Calculations on S substituting for Se in Cs2NbSeCl5 (space group I4mm) (1 in 4) with DD-RSH-CAM yield a calculated widest band gap in the vicinity of the Fermi level of 4.148 eV and a calculated occupied-unoccupied gap of 4.148 eV.
With PBEsol, we obtain for tetragonal silver zinc phosphate (space group I-4, no. 82) a calculated widest band gap in the vicinity of the Fermi level of 1.801 eV and a calculated occupied-unoccupied gap of 1.801 eV.
With HSE06, we obtain for the neutral Li interstitial in orthorhombic RbNa2H3 (space group Immm, no. 71) (cell size N_atoms = 30) a calculated widest band gap in the vicinity of the Fermi level of 3.858 eV and a calculated occupied-unoccupied gap of 0.000 eV.
Calculations on a P-for-Se substitution in orthorhombic Cd3HgSe2Te2 (space group Cmm2, no. 35) (site fraction 1/8) with HSE06 yield a calculated widest band gap in the vicinity of the Fermi level of 0.857 eV and a calculated occupied-unoccupied gap of 0.000 eV.
With GW (G0W0@r2SCAN), we obtain for monoclinic arsenic pentasulfide (space group C2/c, no. 15) a calculated widest band gap in the vicinity of the Fermi level of 2.360 eV and a calculated occupied-unoccupied gap of 2.360 eV. Experimentally, As2S5 (amorphous) has an optical gap of 2.2 eV (optical absorption edge).
Calculations on a neutral Ga-on-I antisite defect (2-fold site) in monoclinic gallium diiodide (space group C2/m, no. 12) (cell size N_atoms = 24) with r2SCAN+D3(BJ) yield a calculated widest band gap in the vicinity of the Fermi level of 0.778 eV and a calculated occupied-unoccupied gap of 0.778 eV.
Calculations on tetragonal MgIn2Po4 (space group I-4, no. 82) with HSE06 yield a calculated widest band gap in the vicinity of the Fermi level of 0.990 eV and a calculated occupied-unoccupied gap of 0.990 eV.
Calculations on rhombohedral GdTlS2 (space group R-3m, no. 166) with HSE06 yield a calculated widest band gap in the vicinity of the Fermi level of 2.113 eV, a calculated occupied-unoccupied gap of 2.113 eV and a largest atomic spin magnetic moment of 7.015 μB.
Calculations on Ni substituting for Fe in H2FePO5 (space group C2/c) (1 in 4) with PBEsol (remark: not the ground state; doubtful: the cell isn't fully relaxed) yield a calculated widest band gap in the vicinity of the Fermi level of 0.293 eV and a calculated occupied-unoccupied gap of 0.293 eV.
With HSE06, we obtain for a neutral vacancy on the Ni sublattice in orthorhombic nickel selenite (space group Pnma, no. 62) (cell size N_atoms = 40) (remark: not the ground state) a calculated widest band gap in the vicinity of the Fermi level of 1.348 eV, a calculated occupied-unoccupied gap of 0.951 eV, a total magnetic moment per cell of 12 μB and a largest atomic spin magnetic moment of 1.767 μB.
With HSE06, we obtain for a K-for-Na substitution in orthorhombic Na2AgP (space group Cmcm, no. 63) (site fraction 1/16) a calculated widest band gap in the vicinity of the Fermi level of 1.274 eV and a calculated occupied-unoccupied gap of 1.274 eV.
Calculations on a neutral Ga-on-In antisite defect (site 2 of 5) in monoclinic In5Ga3As8 (space group Pm, no. 6) (cell size N_atoms = 32) with HSE06 yield a calculated widest band gap in the vicinity of the Fermi level of 0.506 eV and a calculated occupied-unoccupied gap of 0.506 eV.
Calculations on LiZnPO4 (space group I-4) with HSE06 yield a calculated widest band gap in the vicinity of the Fermi level of 6.245 eV and a calculated occupied-unoccupied gap of 6.245 eV.
With HSE06, we obtain for monoclinic Cd3Zn2S5 (space group Cm, no. 8) a calculated widest band gap in the vicinity of the Fermi level of 2.328 eV and a calculated occupied-unoccupied gap of 2.328 eV.
With HSE06, we obtain for tetragonal Ga4SnSb2Te (space group I-42m, no. 121) a calculated widest band gap in the vicinity of the Fermi level of 0.666 eV and a calculated occupied-unoccupied gap of 0.666 eV.
With PBEsol+D3, we obtain for a Se-for-As substitution in orthorhombic Al4PAsSb2 (space group Pmm2, no. 25) (site fraction 1/4) a calculated widest band gap in the vicinity of the Fermi level of 0.531 eV and a calculated occupied-unoccupied gap of 0.000 eV.